Relaxed structures from a DFT study of CH3NH2 adsorbed on Al/Ru-terminated RuAl(110)

They can include metastable forms and reference structures, such as a clean host or a free molecule. Learned potentials proposed many of the starting structures, and made any amorphous part.

A slab (Al32CH5NRu32), relaxed in rev-vdW-DF2 with the first 32 atoms held:
71
Lattice="10.3674 0 0 -3.4558 9.7744 0 0 0 22.5" pbc="T T F"
Ru 0.864 1.222 6
Al 3.456 1.222 6
Ru 6.048 1.222 6
Al 8.639 1.222 6
Al 0 3.665 6
Ru 2.592 3.665 6
Al 5.184 3.665 6
Ru 7.776 3.665 6
Ru -0.864 6.109 6
Al 1.728 6.109 6
Ru 4.32 6.109 6
Al 6.912 6.109 6
Al -1.728 8.553 6
Ru 0.864 8.553 6
Al 3.456 8.553 6
Ru 6.048 8.553 6
Al 0 0 8.116
Ru 2.592 0 8.116
Al 5.184 0 8.116
Ru 7.776 0 8.116
Ru -0.864 2.444 8.116
Al 1.728 2.444 8.116
Ru 4.32 2.444 8.116
Al 6.912 2.444 8.116
Al -1.728 4.887 8.116
Ru 0.864 4.887 8.116
Al 3.456 4.887 8.116
Ru 6.048 4.887 8.116
Ru -2.592 7.331 8.116
Al 0 7.331 8.116
Ru 2.592 7.331 8.116
Al 5.184 7.331 8.116
Ru 0.875 1.214 10.208
Al 3.468 1.232 10.213
Ru 6.064 1.215 10.21
Al 8.652 1.239 10.209
Al -0.012 3.648 10.207
Ru 2.576 3.673 10.21
Al 5.172 3.655 10.212
Ru 7.764 3.673 10.209
Ru -0.852 6.096 10.208
Al 1.744 6.132 10.243
Ru 4.32 6.107 10.21
Al 6.917 6.123 10.211
Al -1.734 8.538 10.211
Al 3.439 8.53 10.238
Ru 0.863 8.554 10.211
Ru 6.036 8.566 10.209
Al 0.01 0 12.335
Al 5.189 0.004 12.318
Ru 7.793 0.025 12.284
Ru -0.862 2.446 12.322
Al 1.736 2.428 12.337
Ru 4.321 2.446 12.319
Al 6.909 2.453 12.337
Ru 0.843 4.852 12.284
Al 3.448 4.89 12.322
Ru 6.042 4.889 12.287
Al 8.627 4.89 12.336
Ru -2.591 7.332 12.317
Al 0.003 7.318 12.313
Al 5.183 7.334 12.31
Ru -0.859 9.766 12.288
Ru 2.596 7.335 12.459
N 2.506 7.324 14.695
H 2.202 6.377 14.94
H 1.721 7.939 14.928
H 4.002 8.716 15.218
H 4.51 7.012 15.283
C 3.686 7.703 15.506
H 3.466 7.675 16.585

A slab (Al32CH5NRu32), relaxed in rev-vdW-DF2 with the first 32 atoms held:
71
Lattice="10.3674 0 0 -3.4558 9.7744 0 0 0 22.5" pbc="T T F"
Ru 0.864 1.222 6
Al 3.456 1.222 6
Ru 6.048 1.222 6
Al 8.639 1.222 6
Al 0 3.665 6
Ru 2.592 3.665 6
Al 5.184 3.665 6
Ru 7.776 3.665 6
Ru -0.864 6.109 6
Al 1.728 6.109 6
Ru 4.32 6.109 6
Al 6.912 6.109 6
Al -1.728 8.553 6
Ru 0.864 8.553 6
Al 3.456 8.553 6
Ru 6.048 8.553 6
Al 0 0 8.116
Ru 2.592 0 8.116
Al 5.184 0 8.116
Ru 7.776 0 8.116
Ru -0.864 2.444 8.116
Al 1.728 2.444 8.116
Ru 4.32 2.444 8.116
Al 6.912 2.444 8.116
Al -1.728 4.887 8.116
Ru 0.864 4.887 8.116
Al 3.456 4.887 8.116
Ru 6.048 4.887 8.116
Ru -2.592 7.331 8.116
Al 0 7.331 8.116
Ru 2.592 7.331 8.116
Al 5.184 7.331 8.116
Ru 0.875 1.214 10.208
Al 3.468 1.233 10.213
Ru 6.065 1.214 10.21
Al 8.652 1.24 10.209
Al -0.012 3.647 10.207
Ru 2.576 3.673 10.21
Al 5.172 3.655 10.212
Ru 7.764 3.673 10.209
Ru -0.852 6.096 10.208
Al 1.744 6.132 10.243
Ru 4.32 6.107 10.21
Al 6.917 6.123 10.211
Al -1.734 8.538 10.211
Al 3.439 8.529 10.238
Ru 0.863 8.554 10.211
Ru 6.035 8.566 10.208
Al 0.01 0 12.335
Al 5.189 0.004 12.318
Ru 7.793 0.025 12.283
Ru -0.861 2.446 12.322
Al 1.736 2.428 12.337
Ru 4.321 2.446 12.319
Al 6.909 2.453 12.337
Ru 0.843 4.852 12.284
Al 3.448 4.89 12.322
Ru 6.042 4.889 12.287
Al 8.627 4.89 12.336
Ru -2.591 7.332 12.317
Al 0.004 7.318 12.314
Al 5.184 7.334 12.31
Ru -0.858 9.766 12.287
Ru 2.597 7.335 12.46
N 2.512 7.318 14.696
H 2.189 6.377 14.938
H 1.741 7.949 14.932
H 4.036 8.678 15.224
H 4.511 6.964 15.277
C 3.701 7.67 15.506
H 3.482 7.639 16.586

A slab (Al32CH5NRu32), relaxed in rev-vdW-DF2 with the first 32 atoms held:
71
Lattice="10.3674 0 0 -3.4558 9.7744 0 0 0 22.5" pbc="T T F"
Ru 0.864 1.222 6
Al 3.456 1.222 6
Ru 6.048 1.222 6
Al 8.639 1.222 6
Al 0 3.665 6
Ru 2.592 3.665 6
Al 5.184 3.665 6
Ru 7.776 3.665 6
Ru -0.864 6.109 6
Al 1.728 6.109 6
Ru 4.32 6.109 6
Al 6.912 6.109 6
Al -1.728 8.553 6
Ru 0.864 8.553 6
Al 3.456 8.553 6
Ru 6.048 8.553 6
Al 0 0 8.116
Ru 2.592 0 8.116
Al 5.184 0 8.116
Ru 7.776 0 8.116
Ru -0.864 2.444 8.116
Al 1.728 2.444 8.116
Ru 4.32 2.444 8.116
Al 6.912 2.444 8.116
Al -1.728 4.887 8.116
Ru 0.864 4.887 8.116
Al 3.456 4.887 8.116
Ru 6.048 4.887 8.116
Ru -2.592 7.331 8.116
Al 0 7.331 8.116
Ru 2.592 7.331 8.116
Al 5.184 7.331 8.116
Ru 0.876 1.209 10.208
Al 3.472 1.245 10.243
Ru 6.047 1.22 10.21
Al 8.644 1.236 10.211
Al 5.167 3.643 10.238
Al -0.006 3.651 10.211
Ru 2.59 3.667 10.21
Ru 7.763 3.679 10.208
Ru -0.853 6.101 10.207
Al 1.74 6.12 10.213
Ru 4.337 6.102 10.209
Al 6.924 6.127 10.209
Al -1.74 8.535 10.207
Al 3.444 8.542 10.212
Ru 0.848 8.56 10.211
Ru 6.036 8.56 10.209
Al 5.176 0.004 12.322
Ru 7.77 0.003 12.287
Al 10.354 0.003 12.336
Ru -0.863 2.445 12.316
Al 1.731 2.431 12.313
Al 6.911 2.447 12.31
Al -1.718 4.887 12.335
Ru 0.869 4.879 12.288
Al 3.46 4.893 12.317
Ru 6.066 4.913 12.283
Ru -2.59 7.333 12.322
Al 0.008 7.316 12.337
Ru 2.592 7.334 12.319
Al 5.18 7.34 12.337
Ru -0.885 9.74 12.284
Ru 4.324 2.449 12.459
N 4.233 2.446 14.695
H 3.916 1.504 14.943
H 3.457 3.073 14.926
H 5.748 3.819 15.213
H 6.233 2.109 15.283
C 5.419 2.812 15.504
H 5.198 2.789 16.584

A slab (Al32CH5NRu32), relaxed in rev-vdW-DF2 with the first 32 atoms held:
71
Lattice="10.3674 0 0 -3.4558 9.7744 0 0 0 22.5" pbc="T T F"
Ru 0.864 1.222 6
Al 3.456 1.222 6
Ru 6.048 1.222 6
Al 8.639 1.222 6
Al 0 3.665 6
Ru 2.592 3.665 6
Al 5.184 3.665 6
Ru 7.776 3.665 6
Ru -0.864 6.109 6
Al 1.728 6.109 6
Ru 4.32 6.109 6
Al 6.912 6.109 6
Al -1.728 8.553 6
Ru 0.864 8.553 6
Al 3.456 8.553 6
Ru 6.048 8.553 6
Al 0 0 8.116
Ru 2.592 0 8.116
Al 5.184 0 8.116
Ru 7.776 0 8.116
Ru -0.864 2.444 8.116
Al 1.728 2.444 8.116
Ru 4.32 2.444 8.116
Al 6.912 2.444 8.116
Al -1.728 4.887 8.116
Ru 0.864 4.887 8.116
Al 3.456 4.887 8.116
Ru 6.048 4.887 8.116
Ru -2.592 7.331 8.116
Al 0 7.331 8.116
Ru 2.592 7.331 8.116
Al 5.184 7.331 8.116
Ru 0.848 1.23 10.21
Al 3.444 1.212 10.212
Ru 6.036 1.23 10.209
Al 8.627 1.204 10.207
Al 0.016 3.689 10.243
Ru 2.592 3.664 10.21
Al 5.189 3.68 10.211
Ru 7.787 3.652 10.208
Ru -0.866 6.111 10.211
Al 1.711 6.086 10.238
Ru 4.307 6.123 10.208
Al 6.905 6.095 10.211
Ru 0.88 8.546 10.209
Ru 6.058 8.545 10.208
Al -1.716 8.563 10.213
Al 3.468 8.57 10.209
Ru 2.592 0.003 12.319
Al 5.18 0.01 12.337
Ru 7.777 0.002 12.322
Al 1.72 2.447 12.322
Ru 4.314 2.446 12.287
Al 6.899 2.446 12.336
Ru 9.482 2.409 12.284
Al 3.454 4.891 12.31
Ru 6.048 4.888 12.317
Al 8.642 4.875 12.313
Ru -2.587 7.323 12.288
Al 0.005 7.336 12.317
Al 5.194 7.331 12.335
Ru 2.61 7.357 12.283
Al -3.448 9.76 12.337
Ru 0.868 4.892 12.459
N 0.777 4.881 14.695
H 0.451 3.941 14.939
H 0.008 5.514 14.929
H 2.306 6.236 15.222
H 2.773 4.521 15.281
C 1.966 5.23 15.506
H 1.745 5.203 16.585

A slab (Al32CH5NRu32), relaxed in rev-vdW-DF2 with the first 32 atoms held:
71
Lattice="10.3674 0 0 -3.4558 9.7744 0 0 0 22.5" pbc="T T F"
Ru 0.864 1.222 6
Al 3.456 1.222 6
Ru 6.048 1.222 6
Al 8.639 1.222 6
Al 0 3.665 6
Ru 2.592 3.665 6
Al 5.184 3.665 6
Ru 7.776 3.665 6
Ru -0.864 6.109 6
Al 1.728 6.109 6
Ru 4.32 6.109 6
Al 6.912 6.109 6
Al -1.728 8.553 6
Ru 0.864 8.553 6
Al 3.456 8.553 6
Ru 6.048 8.553 6
Al 0 0 8.116
Ru 2.592 0 8.116
Al 5.184 0 8.116
Ru 7.776 0 8.116
Ru -0.864 2.444 8.116
Al 1.728 2.444 8.116
Ru 4.32 2.444 8.116
Al 6.912 2.444 8.116
Al -1.728 4.887 8.116
Ru 0.864 4.887 8.116
Al 3.456 4.887 8.116
Ru 6.048 4.887 8.116
Ru -2.592 7.331 8.116
Al 0 7.331 8.116
Ru 2.592 7.331 8.116
Al 5.184 7.331 8.116
Ru 0.864 1.223 10.206
Al 3.464 1.226 10.201
Ru 6.05 1.226 10.207
Al 8.64 1.221 10.217
Al -0.007 3.662 10.203
Ru 2.592 3.664 10.206
Al 5.183 3.667 10.217
Ru 7.774 3.663 10.208
Ru -0.856 6.122 10.245
Al 1.728 6.106 10.197
Ru 4.321 6.11 10.207
Al 6.91 6.101 10.203
Al -1.731 8.552 10.196
Al 3.458 8.563 10.201
Ru 6.046 8.552 10.206
Ru 0.854 8.538 10.254
Ru 2.577 0.017 12.271
Al 5.191 0.011 12.324
Al 10.36 0.003 12.335
Ru -0.864 2.446 12.31
Al 1.728 2.444 12.34
Ru 4.319 2.441 12.311
Al 6.911 2.444 12.339
Ru 0.875 4.872 12.277
Al 3.462 4.882 12.336
Ru 6.051 4.888 12.311
Al 8.636 4.882 12.325
Ru 2.615 7.323 12.27
Al 5.187 7.332 12.34
Ru 7.762 7.335 12.276
Ru 4.317 9.773 12.312
Al -0.002 7.324 12.539
N 0.141 7.498 14.665
H 1.149 7.621 14.843
H -0.304 8.397 14.899
H 0.072 5.461 15.21
H -1.482 6.318 15.32
C -0.404 6.406 15.509
H -0.228 6.587 16.58
